Calculated properties

| crystal | symmetry | system | theory | result |
|---|---|---|---|---|
| Al3 As5 Ga2 | Cm, #8 | -1.6% axial strain in the [100] direction | LDA | energy relative to the unstrained structure 2.343 meV/atom; σ_uniaxial (tensile > 0) -2.107 GPa |
| Au2 Cu1 Nb3 Zn6 | Cmmm, #65 | -3.6% axial strain in the [010] direction | HSE | density of electronic states g(E) within roughly 0.4 eV on either side of the Fermi level 0.335 states/eV per atom; σ_uniaxial (tensile > 0) -2.599 GPa |